Calculated properties

- rhombohedral ZnRh₃Ca₂ (#166), neutral Rh antisite on the Zn site, relative to the pure elements, supercell of 24 atoms: optB88-vdW (remark: doubtful: it includes the strain energy of another functional's geometry) defect formation energy 0.12 eV
- Si2Se, neutral Se-on-Si antisite (next to 2 Se and 2 Si) in a sheet, 24-atom cell, Se-rich: BLYP (remark: doubtful: it includes the strain energy of another functional's geometry) defect formation energy 1.72 eV
- TaNiGe (P-62m), neutral Ge vacancy (next to 3 Ni and 6 Ta), 27-atom cell, from the pure elements: MACE-MPA-0 (machine-learned potential) defect formation energy 2.26 eV
- cubic AlCoBe₄ (#216), neutral Be antisite on the Al site, relative to the pure elements, supercell of 48 atoms: r²SCAN+rVV10 defect formation energy 1.12 eV
- monoclinic Pb₇STe₆ (#12), neutral S interstitial, relative to the pure elements, supercell of 42 atoms: GGA-PBEsol defect formation energy 0.96 eV
- monoclinic Zr₅C₄N (#12), neutral Zr vacancy (site 3 of 3), relative to the pure elements, supercell of 30 atoms: HSE06 (remark: doubtful: it includes the strain energy of another functional's geometry) defect formation energy 9.87 eV
- trigonal WHfN (#156), neutral W antisite on the Hf site, relative to the pure elements, supercell of 27 atoms: rev-vdW-DF2 (remark: doubtful: it includes the strain energy of another functional's geometry) defect formation energy 2.41 eV
- orthorhombic MoTiW₂Te₈ (#25), neutral Te antisite on the W site (site 1 of 2), relative to the pure elements, supercell of 24 atoms: rVV10 defect formation energy 2.11 eV
- orthorhombic GaAg₃Ba₄ (#25), neutral Ba vacancy (next to 6 Ag and 1 Ga), relative to the pure elements, supercell of 32 atoms: vdW-DF-C09 (remark: doubtful: it includes the strain energy of another functional's geometry) defect formation energy 2.59 eV
- tetragonal Mo₇W (#123), neutral W vacancy, W-rich environment, 32 atoms per supercell: GGA-PBEsol (remark: doubtful) defect formation energy 3.01 eV
- Sc8Te (P-62m), neutral B interstitial, 27-atom cell, Sc-rich: HSE06 (remark: doubtful: it includes the strain energy of another functional's geometry) defect formation energy -0.15 eV
- tetragonal Zn₄Pt₃La₂Mg (#115), neutral La antisite on the Zn site (site 2 of 3), relative to the pure elements, supercell of 30 atoms: r²SCAN defect formation energy 0.65 eV